formula	case	functional	remark	result
Si(100)-(2×1), with one NH2 and one H on each dimer, and every NH2 on the same side of the row	band of the rock of NH2 bonded to Si (3 modes per cell) at the reacting site before the step N-H* + SiMe3(NMe2) → N-SiMe3* + HNMe2, 1.2 nm² cell	PBEsol	not checked against measurements; rough, from few k-points	infrared intensity (per cell, summed over both in-plane directions) 280 km/mol
α-cristobalite SiO2(101) surface with 4.9 single silanol groups per nm²	band of the O-H stretch of weakly hydrogen-bonded OH bonded to Si (the lower in wavenumber of 2 such; one mode per cell) at the reacting site before the step O-HfCl3* + NH3 → O-HfCl2(NH2)* + HCl (earlier: HfCl4 binds at O-H and loses Cl as HCl), 1.6 nm² per periodic cell	rev-vdW-DF2	not checked against measurements	infrared intensity (per cell, field normal to the surface) 120 km/mol